Simulation summary

| formula | space group | functional | calculated smallest direct gap [eV] |
|---|---|---|---|
| KLiTl2O2 | Cm | r2SCAN | 2.220 |